DFT results

formula  symmetry  system  theory  remark  result
CdCl₂  R3̄m  2D sheet, 3 monolayers  r2SCAN  doubtful  directional harmonic mean hole mass ⟨1/mh*⟩⁻¹ 1.119 m_e
FeI2  P-3m1  neutral Fe vacancy, 27-atom cell, Fe-rich  r2SCAN  doubtful: it includes the strain energy of another functional's geometry  E_f -0.4 eV